DFT results

- lead bismuth oxybromide [No. 63]: r2SCAN shifted to the HSE06 gap refractive index n_a at 589 nm 2.46, refractive index n along [010] at λ = 589 nm 2.35, refractive index n_c at 589 nm 2.47
- zinc molybdenum oxide Zn7Mo6O24 [No. 2]: r2SCAN+U shifted to the HSE06 gap refractive index at 589 nm for light polarized at 31° to b 2.06, principal refractive index at 589 nm (36° from a) 2.10, index of refraction at 589 nm for light polarized 26° from the c-axis 2.12